DFT results

HSE06 gives As substituting for Sn in Cu2ZnSnSe4 in I-42m (1 in 5) a theoretical largest eigenvalue gap in the neighborhood of the Fermi level of 0.616 eV and a theoretical energy separation between the highest filled and lowest empty states of 0.000 eV. When undoped Cu2ZnSnSe4 (tetragonal, I-4) is measured, the band gap is 1.0 eV.